First-principles data

| crystal | symmetry | functional | remark | formation enthalpy [eV per atom] |
|---|---|---|---|---|
| NbWTiVO8 | Cm | r2SCAN meta-GGA | doubtful: it includes the strain energy of another functional's geometry | -2.6 |